At the ωB97X-D3(BJ) level, gaseous Sb(iPr)Cl2⁻ (doublet, anion of: dichloro(isopropyl)antimony) shows a spin population (Hirshfeld) of each chlorine atom of 0.05.

At the ωB97X-D3(BJ) level, gaseous Fe(acac)⁻ (quintet, anion of: (acetylacetonato)iron) shows a ZPE correction of 3.040 eV.

At the RPBE level, a single Cu adatom on Mo(110) with Zr in a quarter of its top layer (remark: the same calculation in r2SCAN+rVV10 missed its lab check on metal adatoms; the added element's arrangement is assumed) shows an E_ads (vs. isolated atom, negative = bound) of -3.095 eV.

According to r²SCAN+rVV10, wurtzite-type GaN with Sc substituting 25% of the cations in c-axis-oriented columns (fully relaxed Ga₃₆Sc₁₂N₄₈ supercell, single-domain) (remark: this method missed its lab check) has a piezoelectric coefficient d33 of 7.5 pm/V, a piezoelectric coefficient d31 of -3.1 pm/V, a piezoelectric coefficient d15 of -3.5 pm/V and an effective d33,f of a film clamped by its substrate, along c of 4.89 pm/V.

At the r²SCAN+rVV10 level, (Sc, F)-codoped Pbcn Hf₀.₅Zr₀.₅O₂ with 6.25% of the cations replaced by Sc and 3.12% of the anions by F (no applied stress, one SQS realization with cell contents Hf₁₅Zr₁₅Sc₂O₆₂F₂) (remark: not checked against measurements) shows an energy relative to the polar orthorhombic Pca2_1 phase of 95.1 meV per formula unit.

According to DFT (r2SCAN), an O atom (of a hydroxyl; neighbours In at 2.15 Å (which has 6 O), In at 2.18 Å (6 O), In at 2.54 Å (6 O); H at 0.993 Å; 0.99 Å from the defect) at interstitial H (charge +1; as a hydroxyl; nearest metals In at 2.6 Å, Zn at 2.6 Å, In at 2.7 Å, In at 2.9 Å and In at 3.0 Å) in a-InZnO (In:Zn = 1:1) (remark: such values missed their lab check; a learned potential made the glass; includes a lasting rearrangement of the glass) has a ¹⁷O C_Q of -4.71 MHz and an electric field gradient asymmetry parameter of 0.65.

According to harmonic transition-state theory on r²SCAN+rVV10//rev-vdW-DF2, the reaction Ru(dmbd)(CO)3* → Ru(CH3C(CH)C(CH2)CH3)(CO)3* + H* on Ru/Si-terminated CsCl-type RuSi(110) precovered with 1.2 dmbd per nm² (1.7 nm² cell, dmbd: 2,3-dimethylbutadiene) (remark: the same calculation in rev-vdW-DF2 missed its lab check on clean surfaces' barriers; may be too fast, as any rise to the separated fragments isn't counted) has a lg(k_fwd/s⁻¹) at 200 °C of 2.3, a lg(k_fwd/s⁻¹) at 300 °C of 4.1, a lg(k_fwd/s⁻¹) at 400 °C of 5.4 and a log₁₀ of the reaction probability per gas-surface collision at 300 °C, without blocking by the layer of -6.6.

According to DD-r²SCAN, Ga on the N site in GaN (spin state with total moment 2 μB for defect charge 0 and 1 μB for defect charge -1) has a generalized coordinate change ΔQ, charge states 0/-1 of 1.76 amu^½ Å and a ΔR_max between charge states 0 and -1 of 0.11 Å.